Computed values

The ligand transfer F* + HCOOH → HCOO* + HF, which hands HCOO to a top Al atom (originally bonded to 2 O and 2 F) on amorphous Al<sub>2</sub>O<sub>3</sub> with 7.2×10¹⁴ F atoms/cm² (1.11 nm² cell) was studied in RPBE//r²SCAN+rVV10 (remark: not checked against measurements; one patch of a glass that a learned potential made; the surface is metastable, as it has a lower form), where its ΔE<sub>min</sub> of the bound states found relative to the separated reactants equals -0.77 eV.